DFT results

[HSE06 ΔSCF on r²SCAN geometries] amorphous InGaZnO4 (cooled at 3 K/ps), In atom (neighbours O at 2.05, 2.10, 2.14, 2.25 and 2.29 Å; H at 1.97 Å; nearest metal Ga at 2.96 Å; 1.97 Å from the defect) at an O vacancy holding two H (charge 0; as two H on metals; the missing O was bonded to 3 In and 1 Zn; nearest metals Zn at 1.9 Å, In at 2.2 Å, In at 2.2 Å, In at 2.3 Å and Ga at 3.1 Å) (remark: not checked against measurements; a learned potential made the glass): In 3d chemical shift in binding energy, referenced to the average of all In sites in the defect-free film = -0.32 eV